Simulation summary

Compound, Space group, Functional, Result
TaAsP, #12, MACE-MPA-0 (machine-learned potential), "Hill shear modulus 80.14 GPa; VRH Young's modulus 207.7 GPa; Hill-averaged Poisson ratio 0.296; longitudinal sound velocity v_l (polycrystalline) 5.425 km/s; speed of sound (shear waves, polycrystal) 2.921 km/s; Debye temperature (elastic) 378.3 K"
Sb₆Se₂Te₇, #12, PET-OMat-S+D3(BJ) (machine-learned potential), Hill shear modulus 18.58 GPa; VRH Young's modulus 46.90 GPa; Hill-averaged Poisson ratio 0.262
In2Ga4P3As3, Cm, GFN1-xTB (tight binding), Hill shear modulus 31.01 GPa; VRH Young's modulus 80.55 GPa; ω_max(Γ) of the simulation cell 342.4 cm^-1; enthalpy of mixing ΔH_mix from the Cm end members In₂PAs and Ga₂PAs -150.9 meV atom⁻¹; Hill-averaged Poisson ratio 0.299; estimated Vickers hardness (empirical correlation) 4.683 GPa
SnHgCO, #160, DFT (PBE), Hill shear modulus 45.53 GPa; VRH Young's modulus 118.3 GPa; c11 164.2 GPa; c12 58.91 GPa; c13 57.76 GPa; c33 208.7 GPa
MoWSi₄, #12, SevenNet-l3i5 (machine-learned potential), Hill shear modulus 97.61 GPa; VRH Young's modulus 253.9 GPa
Bi₄Sb₄Se₅STe₆, #6, PET-OMAD-S+D3(BJ) (machine-learned potential), Hill shear modulus 21.68 GPa; VRH Young's modulus 56.43 GPa; ω_max(Γ) of the simulation cell 215.3 cm^-1; enthalpy of mixing ΔH_mix from the R3m end members Bi₂Sb₂S₃Te₃ and Bi₂Sb₂Se₃Te₃ 2.877 meV atom⁻¹; Hill-averaged Poisson ratio 0.301
Zn₅S₂Se₂Te, #44, Stillinger-Weber (force field), "Hill shear modulus 29.42 GPa; VRH Young's modulus 78.79 GPa; Hill-averaged Poisson ratio 0.339; longitudinal sound velocity v_l (polycrystalline) 4.955 km/s; speed of sound (shear waves, polycrystal) 2.445 km/s; Debye temperature (elastic) 288.1 K"
Ge₃SiO₈, #10, MACE-MPA-0 (machine-learned potential), "Hill shear modulus 145.4 GPa; VRH Young's modulus 357.9 GPa; Hill-averaged Poisson ratio 0.231; longitudinal sound velocity v_l (polycrystalline) 8.639 km/s; speed of sound (shear waves, polycrystal) 5.110 km/s; Debye temperature (elastic) 801.5 K"
Al₆Ag, #12, EAM (force field), Hill shear modulus 26.17 GPa; VRH Young's modulus 71.46 GPa
Zn₃HgCdS₅, #160, Stillinger-Weber (force field), Hill shear modulus 32.27 GPa; VRH Young's modulus 85.87 GPa; c11 135.9 GPa; c12 60.94 GPa; c13 58.65 GPa; c33 131.0 GPa
In₃AlN₄, #215, PET-OMat-S+D3(BJ) (machine-learned potential), Hill shear modulus 69.29 GPa; VRH Young's modulus 178.8 GPa; enthalpy of mixing ΔH_mix from the F4̄3m end members AlN and InN 35.20 meV atom⁻¹; Hill-averaged Poisson ratio 0.290; estimated Vickers hardness (empirical correlation) 10.46 GPa; longitudinal sound velocity v_l (polycrystalline) 6.129 km/s
GeBi₂S₂Te₂, #160, DFT-LDA, Hill shear modulus 29.18 GPa; VRH Young's modulus 72.24 GPa; c11 100.1 GPa; c12 28.16 GPa; c13 30.09 GPa; c33 53.74 GPa